Calculated properties

[DFT (PBEsol)] Cs6CdTl6Ge6 (No. 148): density ρ = 5.89 g/cm³, ΔE vs. competing phases = 55 meV/atom
[linear response in r2SCAN] Sc3ZrC3O (No. 221), spin-orbit: if heavy: electron-phonon coupling constant λ = 0.46